Simulation summary

Calculations on the etch step *RuCl + *Cl → RuCl2(g) (the Ru is an adatom, and takes Cl from the terrace) on RuAl(110) with 4.0 Cl per nm² on its terrace (1.00 nm² cell) with RPBE//r²SCAN+rVV10 (remark: not checked against measurements; its electronic state is in doubt; r2SCAN+rVV10's magnetism here may be an artefact) yield a reaction energy (to the adsorbed product in its lowest form found) of 0.39 eV.
Calculations on the reaction N-Ti(NH2)2(NMe2)* + NH3 → N-Ti(NH2)3* + HNMe2 (co-reactant's ligand exchange; following N-H* + Ti(NMe2)4 → N-Ti(NMe2)3* + HNMe2 and then N-Ti(NMe2)3* + NH3 → N-Ti(NH2)(NMe2)2* + HNMe2 and then N-Ti(NH2)(NMe2)2* + NH3 → N-Ti(NH2)2(NMe2)* + HNMe2; the grafted Ti is bonded to one NH of the surface) on (0001)-oriented beta-Si3N4 with surface concentrations of 6.0 NH2/nm2 and 6.0 NH/nm2 (cell area 1.50 nm²) with HSE06-D3(BJ)//r²SCAN+rVV10 with a ωB97M-V cluster correction (remark: r2SCAN+rVV10 missed its lab check on barriers) yield an activation barrier (from the adsorbed state) of 1.08 eV, a transition-state energy (relative to the separated reactants) of 0.58 eV, a reverse barrier (from the adsorbed products) of 0.45 eV and an overall barrier (largest rise from any state to a later one, desorption included) of 1.08 eV.
With rev-vdW-DF2, we obtain for the reaction MoH(Cp)* → Mo(Cp)* + H* on Mo/Si-terminated tetragonal MoSi2(110) (remark: this method puts whole depositions too far uphill) a reaction energy (each species adsorbed separately) of 0.81 eV.
Calculations on monoclinic (P21/c) HfO2 where Y and Ce occupy 6.25% and 3.12% of the cation sites and compensating vacancies occupy 1.56% of the O sites (fully relaxed Hf29Y2CeO63 supercell, one special quasi-random structure) with HSE06 (remark: not checked against measurements) yield a shortest edge of the pseudocubic cell of 5.157 Å, a middle edge of the pseudocubic cell of 5.196 Å and a longest edge of the pseudocubic cell of 5.320 Å.
Calculations on an O atom (bonded to 4 In; 2.93 Å from the defect) at an O vacancy with one H 2.1 Å away (charge -1; as H on metal; the missing O was bonded to 1 In and 3 Zn; the metals nearest to the vacant site are Zn at 1.6 Å, Zn at 1.9 Å, In at 2.0 Å, Zn at 2.7 Å and Zn at 3.3 Å) in amorphous In-Ga-Zn oxide (In:Ga:Zn = 3:1:1) with r2SCAN (remark: not checked against measurements; a learned potential made the glass; it may ionize in a larger cell; metals trap two of the electrons, and in HSE06 such forms are almost never as stable as charge +1; without the cell's charged background, about 0.2 eV higher per unit of positive charge; with the core hole its sign may differ) yield an initial-state O 1s binding-energy shift (relative to its element's mean in the defect-free film) of 0.01 eV and an initial-state O 1s binding-energy shift (relative to the same atom without the defect) of -0.15 eV.
Calculations on Cr_{Ga} in cubic ordered Ga0.875Al0.125As (F-43m, no. 216) (ordered alloy, Wyckoff position 4a, coordinated by 4 As at an average distance of 2.46 Å) with r2SCAN yield a Bader charge of the Cr atom (defect charge +1) of 1.03 e, a Bader charge of the Cr atom (defect charge 0) of 1.00 e and a Bader charge of the Cr atom (defect charge -1) of 0.93 e.
Calculations on gaseous Ru(OH)2 (name: dihydroxoruthenium) with binary-encounter-Bethe (BEB) theory on G0W0 levels//ωB97X-D3(BJ) (remark: not checked against measurements) yield an electron-impact ionization rate coefficient (Maxwellian electrons, kT = 2 eV) of 3.5e-16 m³/s, an electron-impact ionization rate coefficient (Maxwellian electrons, kT = 3 eV) of 2.6e-15 m³/s, an electron-impact ionization rate coefficient (Maxwellian electrons, kT = 5 eV) of 1.6e-14 m³/s and an electron-impact ionization rate coefficient (Maxwellian electrons, kT = 10 eV) of 7.5e-14 m³/s.
Calculations on cubic boron arsenide (BAs) (F-43m, no. 216) (pure shear stress on the (110) plane in the [1-10] direction) with RPBE (remark: not checked against measurements; another distortion may set in much earlier) yield an engineering shear strain at the peak stress of 38.5 %.
With r²SCAN with a full core hole, we obtain for an O atom (neighbours Ga at 1.86 Å (which has 4 O), Ga at 1.87 Å (4 O), Ga at 1.92 Å (4 O); 2.36 Å from the defect) at an O vacancy (charge 0; the missing O was bonded to 3 Ga; nearest metals Ga at 1.6 Å, Ga at 1.8 Å, Ga at 2.1 Å, Ga at 3.1 Å and Ga at 3.3 Å) in amorphous Ga2O3 (remark: such values missed their lab check; a learned potential made the glass) a shift of the onset of the O K-edge absorption (relative to the same atom without the defect) of -0.27 eV and a shift of the centroid of the O K-edge absorption (relative to the same atom without the defect) of -0.07 eV.
With r²SCAN+rVV10, we obtain for the etch step (*C)2SiF2 + HF(g) → (*C)SiF3 + *CH (HF breaking the Si-C back bond; once the site has reacted with 1 HF) on 4H-SiC(0001):H (1 H per top Si) (cell area 0.98 nm²) (remark: on the hexagonally stacked one of this polytype's two terraces; other bonds change too; charges from the smooth valence density) a total Bader charge of the atoms that came from the gas (with the products adsorbed) of -0.83 e.
With r²SCAN on HSE06 geometries, we obtain for V_{C}–Be_{C} in cubic diamond (carbon) (charge -3, spin 1/2, about Cs symmetry, nucleus: C with 3 C at 1.49 to 1.52 Å, with the most spin, mean of 2 alike) (remark: in a test radical the isotropic part was over 25% off the all-electron value) an isotropic ¹³C hyperfine coupling a of 209 MHz and an axial ¹³C hyperfine coupling b (A∥ = a + 2b) of 37.0 MHz.
Calculations on H_{i}–Ta_{Zr} in monoclinic zirconia (charge +1, spin 1/2, about C1 symmetry, nucleus: Zr with 7 O at 2.05 to 2.28 Å, 3.43 Å from the atom with the most spin) with r²SCAN on HSE06 geometries (remark: not checked against measurements; this charge is never the stable one) yield a quadrupole coupling eQVzz/h of ⁹¹Zr of -25.0 MHz.
With DD-r²SCAN, we obtain for Re_{Ti} in antiferrodistortive strontium titanate (N↑ − N↓ equivalent to 0 μB at q = +3 and 1 μB at q = +2) (remark: the carrier changes its orbital on the way; depends on the cell's size; may include a distortion of the host itself; such barriers missed their lab check, and real ones can be far lower) a Marcus capture barrier (electron capture at charge +3) of 0.10 eV, a classical capture barrier from the configuration-coordinate curves (hole capture at charge +2) of 0.43 eV and a Marcus capture barrier (hole capture at charge +2) of 0.42 eV.
Calculations on a rearranged model of free-OH-bearing amorphous SiO2 with HCl adsorbed at an areal density of 0.7 nm⁻² (1.45 nm² supercell) with HSE06//r²SCAN+rVV10 (remark: a rebuilt layer, which a real surface needn't reach; one patch of a glass that a learned potential made) yield a shift of the vacuum level from the unmodified surface (against the potential deep in the slab) of 0.04 eV.
Calculations on outward diffusion of H at the Si-terminated ZrSi2(021) surface (axes c < a < b, the most weakly bound atom of an adsorbed layer of 9.8 H atoms/nm² (6 per cell), with the others left on the surface, from its most stable site 2.58 to 5.16 Å deep to that up to 2.58 Å deep, no tunneling) with BEEF-vdW + harmonic transition-state theory on rescaled rev-vdW-DF2 geometries and vibrations (remark: not checked against measurements) yield a log10 of the rate constant in s⁻¹ (200 °C) of 10.6, a log10 of the rate constant in s⁻¹ (300 °C) of 11.1 and a log10 of the rate constant in s⁻¹ (400 °C) of 11.4.
Calculations on a surface As atom (bonded to 2 Ga, and to O of the adsorbate; 0.1 Å above the adsorbate-free surface's top heavy atom) beside reacted H2O2 (split into H2O (on Ga) and O (on As and Ga)) on bare GaAs(110) (coverage 0.74 per nm²) with r²SCAN ΔSCF on r²SCAN+rVV10 geometries (remark: its lab check passed, but had no case like this; its calibration, in a metal, may not carry over; other products may be lower) yield a core-level As 3d5/2 binding energy (from the vacuum level of the adsorbate-free surface, calibrated to one measured line) of 46.22 eV.